Within DFT-HSE06, Al on Si's site next to a vacancy of N in β-Si3N4 [P63/m] (charge -1, spin 1/2, on the N site with 3 Si at a mean 1.73 Å, about Cs symmetry, nucleus: N with 3 Si at 1.73 to 1.76 Å, 3.6 Å from the atom with the most spin, mean of 2 alike) is found to have a smallest-magnitude principal value of the ¹⁴N hyperfine tensor of 7.85 MHz, a ¹⁴N A-tensor eigenvalue of intermediate magnitude of 7.99 MHz, a principal ¹⁴N hyperfine coupling constant of largest magnitude of 10.3 MHz and a core spin-polarisation contribution to the ¹⁴N Fermi contact term of -0.45 MHz.